crystal; case; method; remark; energy of the parent bulk crystal relative to the bulk monoclinic (P21/c) phase [meV per cation]
free-standing ZrO2 slab (parent phase: tetragonal P42/nmc, orientation: (110), cation layers: 6); hkl in the 3.6 × 3.6 × 5.2 Å cell setting, O → 2 F substitution at a coverage of 2 per 26 Å² on each surface; r²SCAN+rVV10; not checked against measurements; 60.9
a free-standing (110) film of 6 cation layers cut from tetragonal (P42/nmc) HfO2; indexed on a 3.6 × 3.6 × 5.2 Å cell, with 1 HCl taken up on each face per 26 Å² cell; HSE06 on r²SCAN+rVV10 geometries; not checked against measurements; 154.7
a free-standing (010) film of 6 cation layers cut from polar orthorhombic (Pca21) Hf0.5Zr0.5O2; polar axis c, Hf and Zr in alternate planes, 1×2 cell, bare; PBEsol on r²SCAN+rVV10 geometries; not checked against measurements; 55.2